a shorted capacitor of wurtzite Al0.67Sc0.33N (0001) between Ti-ended TiN(111) electrodes, 8 cation planes thick, ordered alloy with zigzag chains of the rarer cation, rock-salt TiN strained to fit the film, abrupt single-domain model, polarized from bottom to top, with one N vacancy in the layer of cation plane 6 from the bottom, one per 55 Å², neutral cell, planes counted from the interface that the polarization points away from
functional: r2SCAN+rVV10
remark: not checked against measurements; the electrode is strained by up to 5.6%
out-of-plane polar cation-anion offset in cation plane 1: 0.60 Å
out-of-plane polar cation-anion offset in cation plane 2: 0.49 Å
out-of-plane polar cation-anion offset in cation plane 3: 0.49 Å
out-of-plane polar cation-anion offset in cation plane 4: 0.50 Å
out-of-plane polar cation-anion offset in cation plane 5: 0.49 Å
out-of-plane polar cation-anion offset in cation plane 6: 0.55 Å